Computed values

The band of the antisymmetric Si-C stretch of CH3 bonded to Mo and Si (one mode per cell) at the reacting site after the step SiHMe3 → SiMe3* + H* on clean Mo(110) surface (cell area 1.1 nm²) was studied in PBEsol (remark: the product may have lower forms), where its d_avg of the bonds involved in the stretching mode equals 1.920 Å.

Be on Ga's site at the Ga core of the 90° Shockley partial in GaSb (F-43m) (Burgers vector 1/6⟨112⟩, line along ⟨110⟩, glide plane (111), core structure: glide set, with the double-period reconstruction, one defect per 17.3 Å of line) was studied in HSE06 on r²SCAN geometries (remark: not checked against measurements; an electronic state is unsure), where its lowest-formation-energy charge state in the dislocation core, EF at midgap equals -1 e and its ground-state charge of the defect in bulk material away from the dislocation, EF at the middle of the band gap equals -1 e.

Within LDA, (Ba, Ta):Hf0.5Zr0.5O2, antipolar orthorhombic Pbca, Ba/(all cations) = 6.25%, Ta/(all cations) = 12.5% (cell and ions relaxed to zero stress, single Hf13Zr13Ta4Ba2O64 SQS cell) (remark: not checked against measurements) is found to have a pseudocubic short-axis length of 5.000 Å, a length of the middle pseudocubic axis of 5.044 Å and a longest pseudocubic lattice constant of 5.224 Å.

Within r²SCAN on r²SCAN+rVV10 geometries, a surface Ta atom (bonded to 5 N, and to N of the adsorbate; 0.4 Å below the adsorbate-free surface's top heavy atom; one of 2 alike) beside intact adsorbed W(NtBu)2(NMe2)2 on bare, distorted (100) surface of cubic TaN (0.65 nm⁻² coverage) (remark: the thin slab distorts; the surface is metastable, as it has a lower form; at best metastable, as a reacted form is lower; a bond of the surface opens) is found to have a Ta Bader charge (ground state) of 1.71 e and a Bader charge on Ta in the core-hole state, including the charge of the hole of 1.19 e.

The reaction O(g) → O(surface) on initially bare GaAs(110), after adsorbing 17.7 O per nm² (1.35 nm² cell) was studied in HSE06//r²SCAN+rVV10 (remark: r2SCAN+rVV10 missed its lab check on metals; a rebuilt layer, which a real surface needn't reach), where its integral reaction energy at this coverage, averaged from zero coverage equals -4.97 eV.

Within RPBE, Th diffusion along the Ir(111)/Ta-terminated WC-type TaN(0001) coincidence interface (commensurate 16:13 interface supercell, rotated 13.9°, TaN strained 2.7%/2.7%) (remark: the same calculation in r2SCAN missed its lab check; an idealized interface) is found to have an energy difference between substitutional Th and the most stable state of Th there of 0.00 eV and a substitutional thorium–iridium vacancy pair energy relative to the most stable thorium state there of 0.08 eV.

The band of the C-H stretch of CH2 bonded to C and two Ru (the higher in wavenumber of 2 such; 2 modes per cell) at the reacting site after the step Et* → CH2=CH2* + H* (earlier: Et is adsorbed alone) on clean Ru(0001) surface (cell area 1.0 nm²) was studied in PBEsol (remark: such values missed their lab check in r2SCAN+rVV10; the product may have lower forms), where its harmonic freq. (intensity-weighted avg.) equals 3044 cm^-1.

An In atom (with a share of the trapped electrons; neighbours O at 2.19, 2.25, 2.26 and 2.29 Å; nearest metal In at 2.95 Å; 4.56 Å from the defect) at an O vacancy holding one H (charge -1; as H on metal; the missing O was bonded to 3 In; nearest metals In at 1.8 Å, In at 2.1 Å, In at 2.4 Å, In at 3.4 Å and In at 3.6 Å) in a-InZnO (In:Zn = 5:1) was studied in HSE06 ΔSCF on r²SCAN geometries (remark: not checked against measurements; a learned potential made the glass; it may ionize in a larger cell; metals trap two of the electrons, and in HSE06 such forms are almost never as stable as charge +1; without the cell's charged background, about 0.2 eV higher per unit of positive charge), where its In 3d core-level binding energy shift relative to the In average in the defect-free film equals -0.55 eV.

Vacancy-assisted antimony migration in RuAl (Pm-3m) (starting from Sb_Ru + V_Ru, lowest-energy pair with Sb moved to the Al site) was studied in r2SCAN (remark: this method missed its lab check; may not be converged with the cell's size; an upper bound), where its Q at fixed vacancy concentration equals 2.17 eV.

Cr on C's site in Si2CN4 (Aea2) was studied in HSE06 (remark: less sure for a partly filled d or f shell; a charge may not be stable; the carriers may be the host's own; the host's gap may be too narrow; this method missed its lab check), where its trap level Et − Ev (4-/2-) equals 5.66 eV and its trap depth Ec − Et (4-/2-) equals 0.12 eV.

Within optB88-vdW//rev-vdW-DF2, the reaction Al(C2H5)3Cl* + NiCl* → Al(C2H5)2Cl* + Ni(C2H5)Cl* on the Al-terminated NiAl(100) surface (remark: this method puts whole depositions too far uphill) is found to have an energy of reaction with all species adsorbed separately of -0.66 eV.

An O atom (neighbours Ga at 1.96 Å (which has 4 O), Ga at 1.97 Å (4 O), In at 2.17 Å (4 O); 2.24 Å from the defect) at an O vacancy (charge +2; the missing O was bonded to 3 In and 1 Ga; nearest metals Ga at 2.0 Å, In at 2.3 Å, In at 2.7 Å, In at 2.8 Å and In at 3.1 Å) in a-InGaO (In:Ga = 3:1) was studied in r²SCAN with a full core hole (remark: such values missed their lab check; a learned potential made the glass), where its ΔE_onset (O K-edge XAS, relative to the same atom without the defect) equals 0.37 eV and its E_centroid(with defect) − E_centroid(without defect) for the same atom's O K-edge absorption equals 0.11 eV.

Interstitial H (charge -1) in amorphous In-Ga-Zn-O (In:Ga:Zn = 1:3:2) was studied in r2SCAN (remark: not checked against measurements; a learned potential made the glass; without the cell's charged background, about 0.2 eV higher per unit of positive charge; with the core hole its sign may differ; some sites aren't minima in HSE06; some sites include a lasting rearrangement of the glass; most sites probably have a lower form), where its site-averaged initial-state chemical shift of the O 1s binding energy (mean for neighbouring O atoms up to 4 Å from the defect, relative to their own defect-free values, 31 defect sites) equals -0.12 eV, its initial-state O 1s core-electron binding energy shift (ΔCEBE) from the same atoms in the defect-free host, averaged over O within 4 Å of the defect, minimum of 31 sites sampled equals -0.30 eV and its initial-state O 1s binding energy shift (averaged over O atoms within 4 Å of the defect, relative to the same atoms in the defect-free structure, maximum of 31 sites) equals 0.03 eV.

Within r2SCAN, an In atom (bonded to 5 O; 3.66 Å from the defect) at an O vacancy (charge 0; the missing O was bonded to 3 In; nearest metals In at 2.1 Å, In at 2.2 Å, In at 2.8 Å, In at 3.6 Å and In at 3.6 Å) in amorphous In-Ga-Zn oxide (In:Ga:Zn = 10:1:1) (remark: not checked against measurements; a learned potential made the glass; it may ionize in a larger cell; includes a lasting rearrangement of the glass; with the core hole its sign may differ) is found to have an initial-state In 1s core-level binding energy shift relative to the In average in the defect-free film of 0.23 eV and an In 1s BE shift (initial state only, same atom, defective minus pristine) of 0.12 eV.

A scandium–tungsten defect pair (Sc_Hf–W_Hf) in monoclinic HfO2 (P21/c) (ground-state configuration in each charge state) was studied in r2SCAN (remark: not checked against measurements), where its trap level Et − Ev (0/+) equals 2.45 eV, its linear pressure coefficient of ε(+1/0) − E_VBM equals 11 meV/GPa and its pressure coefficient of EC − ε(+1/0) equals -6 meV/GPa.

Within optB88-vdW//rev-vdW-DF2, the decomposition of adsorbed SiHCl3 to adsorbed SiHCl2 and adsorbed Cl on silicon-terminated TaSi2(10-12) with 11.8 preadsorbed silicon atoms per square nanometer (surface cell area 1.53 nm²) (remark: the same calculation in rev-vdW-DF2 missed its lab check on clean surfaces' barriers) is found to have an energy barrier for the surface reaction from the adsorbed initial state of 0.59 eV, an activation energy of the reverse reaction from the separately adsorbed products of 1.63 eV and an ETS relative to the gas-phase reactant of -0.02 eV.

An O atom (bonded to 3 In; 3.14 Å from the defect) at an O vacancy with one H 3.7 Å away (charge -1; as H on metal; the missing O was bonded to 1 In, 1 Ga and 2 Zn; the metals nearest to the vacant site are Zn at 1.6 Å, In at 2.0 Å, In at 2.2 Å, Zn at 2.3 Å and Ga at 3.0 Å) in amorphous In-Ga-Zn-O (In:Ga:Zn = 4:2:3) was studied in LAK on r²SCAN geometries (remark: such values missed their lab check; a learned potential made the glass; it may ionize in a larger cell; metals trap two of the electrons, and in HSE06 such forms are almost never as stable as charge +1), where its NQCC C_Q for ¹⁷O equals 5.30 MHz.

A carbon–magnesium defect pair (C_Al–Mg_Al) in alpha-Al2O3 (R-3c) (ground-state configuration in each charge state) was studied in HSE06 (remark: the supercell may bias an open shell's anisotropy; not checked against measurements), where its lowest eigenvalue of the elastic dipole tensor in charge state -1, with the Fermi level at the VBM (positive for lattice expansion) equals 3.1 eV, its middle eigenvalue of the elastic dipole tensor, charge state -1, EF at the valence band maximum (positive for lattice expansion) equals 5.7 eV and its P1 in the -1 charge state for EF = Ev (elastic dipole principal values ordered P1 ≥ P2 ≥ P3, positive for dilatation of the crystal) equals 9.6 eV.

Within HSE06, interstitial Fe in Dy2O3 (Ia-3) (remark: a lower state may be missing; less sure for a partly filled d or f shell; a charge may not be stable; the host's gap may be too narrow; this method missed its lab check) is found to have a trap level Et − Ev (-/0) of 5.36 eV and a trap depth Ec − Et (-/0) of 0.11 eV.

substitutional N on the Si site with added H near the Si3N4/Si(001) interface (d_int = 4.3 Å (in Si, from interface #1)) was studied in HISS (remark: one site in one model; a metastable level in HSE06; the passivant doesn't stay bonded at the defect; the same calculation in HSE06 missed its lab check), where its energy of the +1/0 charge transition level above the valence-band maximum of silicon equals 0.27 eV.

An O atom (bonded to 4 Zn; 3.06 Å from the defect) at an O vacancy (charge +2; the missing O was bonded to 4 Zn; nearest metals Zn at 2.0 Å, Zn at 2.1 Å, Zn at 2.3 Å, Zn at 2.5 Å and Zn at 3.3 Å) in amorphous In-Zn oxide (In:Zn = 1:5) was studied in r2SCAN (remark: not checked against measurements; a learned potential made the glass; includes a lasting rearrangement of the glass; without the cell's charged background, about 0.2 eV higher per unit of positive charge; with the core hole its sign may differ), where its initial-state O 1s core-level binding energy shift relative to the O average in the defect-free film equals 0.31 eV and its O 1s BE shift (initial state only, same atom, defective minus pristine) equals 0.15 eV.

The mean spectrum of 64 random O atoms in amorphous Ga-Zn oxide (Ga:Zn = 2:1) (defect-free, 1 eV broadening, energy scale calibrated to ZnO's measured peak) was studied in r²SCAN with a full core hole (remark: not checked against measurements; a learned potential made the glass), where its maximum cross section σ_max of the sole O K-edge absorption peak equals 1.09 Mb.

Within r2SCAN, a Ga atom (bonded to 4 O; 2.99 Å from the defect) at interstitial H (charge -1; as H on metal; nearest metals Ga at 1.5 Å, Ga at 2.2 Å, Ga at 2.7 Å, Ga at 2.8 Å and Ga at 2.9 Å) in amorphous Ga2O3 (remark: such values missed their lab check; a learned potential made the glass; usually not the lowest form at this charge) is found to have a C_Q (e²qQ/h) of ⁷¹Ga of 6.4 MHz and a η (EFG) of 0.86.

Within ωB97M-V/C-PCM//B3LYP-D4, the hydrolysis of the Si–O bond of Si(OH)3-OH in aqueous solution (no further explicit waters, etchant at 1 mol/L, an alternative to the lowest path found, associative path) (remark: this method missed its lab check) is found to have an overall free-energy barrier ΔG‡ (25 °C, largest climb from the reactants or any earlier minimum) of 139.4 kJ mol⁻¹.